HISS predicts that a regular C-C bond with added H near the interface of SiO2 on the polar faces of 4H-SiC (model 4) (1.1 Å into the 4H-SiC from interface 1, the Si face, (0001), of 4H-SiC against SiO2) (remark: one site in one model; the passivant doesn't stay bonded at the defect; not checked against measurements) has an Eb(H) (free-atom reference, EF = EV of 4H-SiC, positive if bound) of 3.42 eV.